Computed values

- Ru3RhPt2 in P3m1, (11-20) surface, 8.1 Å film: HSE03 (remark: doubtful: it includes the strain energy of another functional's geometry) surface energy 2.93 J/m2
- SrCsBr₃ (112̄0) surface in R3̄, rhombohedral, 8.1 Å thick film: sX-LDA calculated smallest direct gap 4.889 eV